Simulation summary

Q: What does RPBE give for P substituting for Co at the Σ9 (221)[11̄0] symmetric tilt grain boundary of fluorite CoSi₂ (0.79 solute atoms/nm²) (remark: not checked against measurements; the solute's site lies off the boundary plane)?
A: The segregation energy at the most favourable site relative to the corresponding bulk CoSi₂ site, negative if bound is 0.00 eV.